{"compound": "CaGaInS2Te2", "space_group": "P1", "method": "DFT (r2SCAN)", "heat of formation [eV per atom]": -1.00}
{"compound": "GePbTe3", "space_group": "P-31m", "method": "DFT-LDA", "heat of formation [eV per atom]": -0.13}
{"compound": "cadmium nitride (Cd3N2)", "space_group": "R-3c", "method": "hybrid DFT (HSE06)", "remark": "doubtful: it includes the strain energy of another functional's geometry", "heat of formation [eV per atom]": 0.60, "observed": "Cd3N2 (Ia-3): formation enthalpy 162 kJ/mol (298 K)"}
{"compound": "Ca-Ti-Pt-In compound CaTiPt2In", "space_group": "I-4m2", "method": "DFT (PBEsol)", "heat of formation [eV per atom]": -0.70}
{"compound": "S3Se5Sn3W", "space_group": "P3m1", "method": "DFT-LDA", "heat of formation [eV per atom]": -0.35}
{"compound": "niobium molybdenum sulfide (NbMoS4)", "space_group": "Amm2", "method": "HSE06+D3(BJ)", "heat of formation [eV per atom]": -1.15}
{"compound": "hafnium platinum hydride (Hf2PtH2)", "space_group": "I4/mmm", "method": "DFT (r2SCAN)", "heat of formation [eV per atom]": -0.73}
{"compound": "barium indium telluride (BaIn2Te4)", "space_group": "Cccm", "method": "WC", "remark": "doubtful: it includes the strain energy of another functional's geometry", "heat of formation [eV per atom]": -0.77}
{"compound": "SnGe5Pb2", "space_group": "R3m", "method": "MS-PBEl", "remark": "doubtful: it includes the strain energy of another functional's geometry", "heat of formation [eV per atom]": 0.20}
{"compound": "Ca4N2HI", "space_group": "R-3m", "method": "optB88-vdW", "heat of formation [eV per atom]": -1.26}
{"compound": "SbTe2Y3", "space_group": "P-3m1", "method": "optB86b-vdW", "heat of formation [eV per atom]": -1.35}
{"compound": "Hg2Mn5S6Se", "space_group": "Imm2", "method": "DFT (r2SCAN)", "remark": "not the ground state", "heat of formation [eV per atom]": -0.81}